First-principles data

formula & space group & functional & result & lab value \\
\hline
Te$_4$TiZr & #10 & optB86b-vdW & elongation of the equilibrium crystal shape 1.01; equilibrium crystal shape (ECS) flatness 2.62; fractional area of the dominant set of symmetry-equivalent faces on the Wulff polyhedron 51 %; area-weighted mean surface energy from the Wulff construction 0.42 J/m2; 5 nm particle formation energy -0.679 eV/atom; Wulff shape sphericity Ψ 0.79 & - \\
Hf$_2$Sb$_3$Sc$_3$ & #193 & r2SCAN+rVV10 & elongation of the equilibrium crystal shape 1.04; equilibrium crystal shape (ECS) flatness 1; fractional area of the dominant set of symmetry-equivalent faces on the Wulff polyhedron 45 %; area-weighted mean surface energy from the Wulff construction 1.45 J/m2; 5 nm particle formation energy -0.589 eV/atom; Wulff shape sphericity Ψ 0.94 & - \\
CoFe$_3$Ga & #8 & r2SCAN & elongation of the equilibrium crystal shape 1.04; equilibrium crystal shape (ECS) flatness 1.07; area-weighted mean surface energy from the Wulff construction 2.09 J/m2; 5 nm particle formation energy 0.081 eV/atom; Wulff shape sphericity Ψ 0.95 & - \\
ScHf2Sb & Cmcm & r2SCAN+rVV10 & elongation of the equilibrium crystal shape 1; equilibrium crystal shape (ECS) flatness 1.427; fractional area of the dominant set of symmetry-equivalent faces on the Wulff polyhedron 37 %; area-weighted mean surface energy from the Wulff construction 1.53 J/m2; 5 nm particle formation energy -0.328 eV/atom; Wulff shape sphericity Ψ 0.91 & - \\
Cu$_2$Li$_3$Zn$_4$ & #164 & r2SCAN+rVV10 & elongation of the equilibrium crystal shape 1; equilibrium crystal shape (ECS) flatness 1.22; fractional area of the dominant set of symmetry-equivalent faces on the Wulff polyhedron 23 %; area-weighted mean surface energy from the Wulff construction 1.172 J/m2; 5 nm particle formation energy -0.040 eV/atom; Wulff shape sphericity Ψ 0.95 & - \\
O$_{12}$Ru$_2$Y$_5$ & #12 & r2SCAN & elongation of the equilibrium crystal shape 1.17; equilibrium crystal shape (ECS) flatness 1.141; fractional area of the dominant set of symmetry-equivalent faces on the Wulff polyhedron 50 %; area-weighted mean surface energy from the Wulff construction 1.25 J/m2; 5 nm particle formation energy -2.873 eV/atom; Wulff shape sphericity Ψ 0.88 & - \\
Zr5Al3 & P63/mcm & r2SCAN+rVV10 & elongation of the equilibrium crystal shape 1; equilibrium crystal shape (ECS) flatness 1.077; fractional area of the dominant set of symmetry-equivalent faces on the Wulff polyhedron 39 %; area-weighted mean surface energy from the Wulff construction 1.97 J/m2; 5 nm particle formation energy -0.073 eV/atom; Wulff shape sphericity Ψ 0.98 & - \\
Sc4TlS2 & Cmcm & r2SCAN & elongation of the equilibrium crystal shape 1.19; equilibrium crystal shape (ECS) flatness 1.02; fractional area of the dominant set of symmetry-equivalent faces on the Wulff polyhedron 53 %; area-weighted mean surface energy from the Wulff construction 1.009 J/m2; 5 nm particle formation energy -1.213 eV/atom; Wulff shape sphericity Ψ 0.90 & - \\
B2 CoFe & #221 & r2SCAN & elongation of the equilibrium crystal shape 1; equilibrium crystal shape (ECS) flatness 1; area-weighted mean surface energy from the Wulff construction 2.782 J/m2; 5 nm particle formation energy 0.028 eV/atom; Wulff shape sphericity Ψ 0.96 & - \\
Cu$_4$Dy$_4$K$_2$S$_9$ & #12 & r2SCAN+rVV10 & elongation of the equilibrium crystal shape 1.038; equilibrium crystal shape (ECS) flatness 1.09; fractional area of the dominant set of symmetry-equivalent faces on the Wulff polyhedron 52 %; area-weighted mean surface energy from the Wulff construction 0.66 J/m2; 5 nm particle formation energy -1.558 eV/atom; Wulff shape sphericity Ψ 0.87 & - \\
C49 zirconium disilicide & - & r2SCAN & elongation of the equilibrium crystal shape 1.1; equilibrium crystal shape (ECS) flatness 1.12; fractional area of the dominant set of symmetry-equivalent faces on the Wulff polyhedron 26 %; area-weighted mean surface energy from the Wulff construction 1.56 J/m2; 5 nm particle formation energy -0.451 eV/atom; Wulff shape sphericity Ψ 0.95 & - \\
Co$_3$O$_6$Rb & #12 & r2SCAN & elongation of the equilibrium crystal shape 1.02; equilibrium crystal shape (ECS) flatness 2.16; fractional area of the dominant set of symmetry-equivalent faces on the Wulff polyhedron 47 %; area-weighted mean surface energy from the Wulff construction 0.669 J/m2; 5 nm particle formation energy -1.288 eV/atom & - \\
TbScGe & I4/mmm & r2SCAN & elongation of the equilibrium crystal shape 1; equilibrium crystal shape (ECS) flatness 1.218; area-weighted mean surface energy from the Wulff construction 1.15 J/m2; 5 nm particle formation energy -0.630 eV/atom; Wulff shape sphericity Ψ 0.92 & - \\
Sc2Ni2Al & P4/mbm & r2SCAN & elongation of the equilibrium crystal shape 1; equilibrium crystal shape (ECS) flatness 1.051; fractional area of the dominant set of symmetry-equivalent faces on the Wulff polyhedron 30 %; area-weighted mean surface energy from the Wulff construction 1.52 J/m2; 5 nm particle formation energy -0.338 eV/atom; Wulff shape sphericity Ψ 0.96 & - \\
O$_4$RuTi & #65 & r2SCAN & elongation of the equilibrium crystal shape 1.39; equilibrium crystal shape (ECS) flatness 1.268; fractional area of the dominant set of symmetry-equivalent faces on the Wulff polyhedron 34 %; area-weighted mean surface energy from the Wulff construction 1.21 J/m2; 5 nm particle formation energy -2.088 eV/atom & - \\
CdHg$_4$S$_4$Te & #119 & r2SCAN+rVV10 & elongation of the equilibrium crystal shape 1; equilibrium crystal shape (ECS) flatness 1.29; fractional area of the dominant set of symmetry-equivalent faces on the Wulff polyhedron 36 %; area-weighted mean surface energy from the Wulff construction 0.32 J/m2; 5 nm particle formation energy -0.215 eV/atom; Wulff shape sphericity Ψ 0.88 & - \\
SrPbO3 & Pnma & r2SCAN+rVV10 & elongation of the equilibrium crystal shape 1.28; equilibrium crystal shape (ECS) flatness 1.101; area-weighted mean surface energy from the Wulff construction 0.91 J/m2; 5 nm particle formation energy -1.791 eV/atom; Wulff shape sphericity Ψ 0.93 & - \\
Al$_7$Mg$_5$O$_{16}$ & #10 & r2SCAN+rVV10 & elongation of the equilibrium crystal shape 1.01; equilibrium crystal shape (ECS) flatness 1.03; area-weighted mean surface energy from the Wulff construction 1.586 J/m2; 5 nm particle formation energy -3.032 eV/atom; Wulff shape sphericity Ψ 0.89 & - \\
ε-Ag3Sn & Pmmn & r2SCAN+rVV10 & elongation of the equilibrium crystal shape 1.05; equilibrium crystal shape (ECS) flatness 1.01; fractional area of the dominant set of symmetry-equivalent faces on the Wulff polyhedron 24 %; area-weighted mean surface energy from the Wulff construction 0.988 J/m2; 5 nm particle formation energy 0.144 eV/atom; Wulff shape sphericity Ψ 0.94 & - \\
Sn$_4$Sr$_3$Zn$_4$ & #71 & r2SCAN+rVV10 & elongation of the equilibrium crystal shape 1.07; equilibrium crystal shape (ECS) flatness 1.015; fractional area of the dominant set of symmetry-equivalent faces on the Wulff polyhedron 34 %; area-weighted mean surface energy from the Wulff construction 0.83 J/m2; 5 nm particle formation energy -0.345 eV/atom; Wulff shape sphericity Ψ 0.96 & - \\
Ca$_2$Pt$_2$Si & #15 & r2SCAN+rVV10 & elongation of the equilibrium crystal shape 1.04; equilibrium crystal shape (ECS) flatness 1.08; fractional area of the dominant set of symmetry-equivalent faces on the Wulff polyhedron 20 %; area-weighted mean surface energy from the Wulff construction 1.22 J/m2; 5 nm particle formation energy -0.863 eV/atom; Wulff shape sphericity Ψ 0.96 & - \\
Tb5SnTe4 & I4/m & r2SCAN+rVV10 & elongation of the equilibrium crystal shape 1; equilibrium crystal shape (ECS) flatness 1; area-weighted mean surface energy from the Wulff construction 0.67 J/m2; 5 nm particle formation energy -1.329 eV/atom; Wulff shape sphericity Ψ 0.83; contribution of {001} to the surface area of the equilibrium crystal shape (ECS) 34.3 % & - \\
hcp cobalt & #194 & r2SCAN & elongation of the equilibrium crystal shape 1; equilibrium crystal shape (ECS) flatness 1.04; fractional area of the dominant set of symmetry-equivalent faces on the Wulff polyhedron 40 %; area-weighted mean surface energy from the Wulff construction 2.412 J/m2; 5 nm particle formation energy 0.231 eV/atom; Wulff shape sphericity Ψ 0.95 & mean surface energy = 2.1 J/m² (β (HCP)) \\
Mo2FeB2 & P4/mbm & r2SCAN & elongation of the equilibrium crystal shape 1; equilibrium crystal shape (ECS) flatness 1; area-weighted mean surface energy from the Wulff construction 3.138 J/m2; 5 nm particle formation energy -0.191 eV/atom; Wulff shape sphericity Ψ 0.95 & - \\
BaGeZn & #194 & r2SCAN+rVV10 & elongation of the equilibrium crystal shape 1; equilibrium crystal shape (ECS) flatness 1.01; fractional area of the dominant set of symmetry-equivalent faces on the Wulff polyhedron 30 %; area-weighted mean surface energy from the Wulff construction 0.88 J/m2; 5 nm particle formation energy -0.418 eV/atom; Wulff shape sphericity Ψ 0.97 & - \\
Sb$_3$Zr$_5$ & #62 & r2SCAN+rVV10 & elongation of the equilibrium crystal shape 1.08; equilibrium crystal shape (ECS) flatness 1.1; fractional area of the dominant set of symmetry-equivalent faces on the Wulff polyhedron 25 %; area-weighted mean surface energy from the Wulff construction 1.44 J/m2; 5 nm particle formation energy -0.545 eV/atom; Wulff shape sphericity Ψ 0.95 & - \\
S$_4$Sc$_4$Se & #12 & r2SCAN & elongation of the equilibrium crystal shape 1.03; equilibrium crystal shape (ECS) flatness 1.07; fractional area of the dominant set of symmetry-equivalent faces on the Wulff polyhedron 63 %; area-weighted mean surface energy from the Wulff construction 0.549 J/m2; 5 nm particle formation energy -2.024 eV/atom; Wulff shape sphericity Ψ 0.83 & - \\
yttrium pyrogermanate (Y$_2$Ge$_2$O$_7$) & #14 & r2SCAN & elongation of the equilibrium crystal shape 1.08; equilibrium crystal shape (ECS) flatness 1.234; fractional area of the dominant set of symmetry-equivalent faces on the Wulff polyhedron 26 %; area-weighted mean surface energy from the Wulff construction 1.11 J/m2; 5 nm particle formation energy -2.666 eV/atom; Wulff shape sphericity Ψ 0.92 & - \\
Sr3Ga4O9 & P-1 & r2SCAN & elongation of the equilibrium crystal shape 1.09; equilibrium crystal shape (ECS) flatness 1.333; fractional area of the dominant set of symmetry-equivalent faces on the Wulff polyhedron 27 %; area-weighted mean surface energy from the Wulff construction 0.96 J/m2; 5 nm particle formation energy -2.427 eV/atom; Wulff shape sphericity Ψ 0.90 & - \\
Co7Al3 & C2/m & r2SCAN & elongation of the equilibrium crystal shape 1.007; equilibrium crystal shape (ECS) flatness 1; area-weighted mean surface energy from the Wulff construction 2.30 J/m2; 5 nm particle formation energy -0.078 eV/atom; Wulff shape sphericity Ψ 0.94 & - \\
β-divanadium nitride & - & r2SCAN & elongation of the equilibrium crystal shape 1.12; equilibrium crystal shape (ECS) flatness 1; fractional area of the dominant set of symmetry-equivalent faces on the Wulff polyhedron 58 %; area-weighted mean surface energy from the Wulff construction 2.68 J/m2; 5 nm particle formation energy -0.870 eV/atom; Wulff shape sphericity Ψ 0.93 & - \\
Ag$_2$AlGaTe$_4$ & #82 & r2SCAN+rVV10 & elongation of the equilibrium crystal shape 1.2; equilibrium crystal shape (ECS) flatness 1; fractional area of the dominant set of symmetry-equivalent faces on the Wulff polyhedron 43 %; area-weighted mean surface energy from the Wulff construction 0.43 J/m2; 5 nm particle formation energy -0.242 eV/atom; Wulff shape sphericity Ψ 0.93 & - \\